Computed values

BePt(CN)2 (R3m, No. 160), compare: mixture
functional: PBE against the same mixture
energy in PBE above the mixture of its competing phases: 337 meV per atom

NbNTe (P4/nmm), compare: mixture
functional: PBE against the same mixture
energy in PBE above the mixture of its competing phases: 195 meV per atom

LaPt2Si (Cmcm, No. 63), compare: mixture
functional: PBE against the same mixture
energy in PBE above the mixture of its competing phases: -34 meV per atom

K4Ta3NbO12 (R-3m, No. 166), compare: mixture
functional: PBE against the same mixture
energy in PBE above the mixture of its competing phases: 28 meV per atom

Ta4MoC5 (I4/m, No. 87), compare: mixture
functional: PBE against the same mixture
energy in PBE above the mixture of its competing phases: 56 meV per atom

Mg2Cu2ZnSi (Cmcm, No. 63), compare: mixture
functional: PBE against the same mixture
energy in PBE above the mixture of its competing phases: 16 meV per atom

NaBaFe2O6 (P4/mmm, No. 123), compare: mixture
functional: PBE against the same mixture
energy in PBE above the mixture of its competing phases: 149 meV per atom

SnP (P6_3/mmc, No. 194), compare: mixture
functional: PBE against the same mixture
energy in PBE above the mixture of its competing phases: 85 meV per atom

Co2IO6 (P312), compare: mixture
functional: PBE against the same mixture
energy in PBE above the mixture of its competing phases: 119 meV per atom

Bi2Ge3Te6 (R-3m, No. 166), compare: mixture
functional: PBE against the same mixture
energy in PBE above the mixture of its competing phases: 9 meV per atom

PdSnF8 (Imm2), compare: mixture
functional: PBE against the same mixture
energy in PBE above the mixture of its competing phases: 33 meV per atom

NaFePd2O6 (C2/m), compare: mixture
functional: PBE against the same mixture
energy in PBE above the mixture of its competing phases: 16 meV per atom

CsBiHf2O6 (Pmc2_1, No. 26), compare: mixture
functional: PBE against the same mixture
energy in PBE above the mixture of its competing phases: 39 meV per atom

Sr(OH)F·H2O (Pmc2_1, No. 26), compare: mixture
functional: PBE against the same mixture
energy in PBE above the mixture of its competing phases: 27 meV per atom

GeF2 (P212121), compare: mixture
functional: PBE against the same mixture
energy in PBE above the mixture of its competing phases: -53 meV per atom

Na13Ca2U2P3 (R-3m, No. 166), compare: mixture
functional: PBE against the same mixture
energy in PBE above the mixture of its competing phases: 43 meV per atom